* fluorinated anatase TiO2(001), with 4.7 terminal F per nm², etch step *TiF + HF(g) → *TiF-F + H (on 1 O) (HF splitting its H-F bond), 1.28 nm² cell: r2SCAN+rVV10 (remark: the saddle covers only a later part of the step) Bader charge of the reacting Ti atom at the transition state 2.41 e, Bader charge of the reacting O atom at the transition state -1.20 e, Bader charge of the reacting F atom at the transition state -0.72 e, Bader charge of the reacting H atom at the transition state 0.70 e